Simulation summary

crystal & case & method & remark & result \\
\hline
amorphous SiO2 with 4.1 Si-CH3 per nm² & recoil ejection of CH3 from the surface, recoil group: whole CH$_3$, direction: outward normal, surface attachment: 1 C-Si bond, depth of group's C below highest atom: 0.82 Å, cell: 1.45 nm², temperature: 0 K & PBEsol on r2SCAN geometries & not checked against measurements; a learned potential made the glass & unrelaxed removal energy of neutral CH$_3$ (all atoms fixed) 4.75 eV \\
Si(111), with one H on each top Si atom, then modified (H replaced by Br: 5.2 per nm²) & recoil ejection of Br from the surface, kick along the outward normal to the Br atom, which has 1 Br-Si bond to the surface and is outermost, 1.15 nm² cell at 0 K & HSE06 on r2SCAN geometries & the same calculation in r2SCAN missed its lab check on differences between elements' cohesive energies & vertical dissociation energy for removing a neutral bromine atom at fixed geometry 3.46 eV \\
bare Si0.5Ge0.5(100), with buckled dimers (p(2×2)) & recoil ejection of Si from the surface, kick along the outward normal to the Si atom, which has 2 Si-Ge and 1 Si-Si bonds to the surface and lies 0.90 Å below the highest atom, 1.22 nm² cell at 0 K & HSE06 on r2SCAN geometries & not checked against measurements & vertical dissociation energy for removing a neutral silicon atom at fixed geometry 6.11 eV \\
bare Re(0001) slab & recoil ejection of Re from the surface, kick along the outward normal to the Re atom, which has 9 Re-Re bonds to the surface and is outermost, 0.79 nm² cell at 0 K & r2SCAN+rVV10 on r2SCAN geometries & the same calculation in r2SCAN missed its lab check on differences between elements' cohesive energies & vertical dissociation energy for removing a neutral rhenium atom at fixed geometry 10.85 eV \\
β-Si$_3$N$_4$(0001) with surface densities of 6.0 nm⁻² for NH$_2$ and 6.0 nm⁻² for NH & recoil ejection of NH from the surface, whole NH group kicked along the outward surface normal, 2 N–Si bonds to the surface, group's N atom 2.35 Å below the topmost atom, 1.50 nm² cell, 0 K & DFT-r2SCAN & not checked against measurements & unrelaxed removal energy of neutral NH (all atoms fixed) 7.41 eV \\
copper (111) (clean starting surface, added fluorine coverage 9.1 nm⁻²) & recoil ejection of CuF from the surface, kick along the outward normal to the group CuF as a whole with ligands that it shared with its neighbours, which has 9 Cu-Cu, 1 Cu-F and 2 F-Cu bonds to the surface and whose Cu lies 1.33 Å below the highest atom, 0.66 nm² cell at 0 K & r2SCAN+rVV10 on r2SCAN geometries & the same calculation in r2SCAN missed its lab check on differences between elements' cohesive energies & unrelaxed removal energy of neutral CuF (all atoms fixed) 5.26 eV \\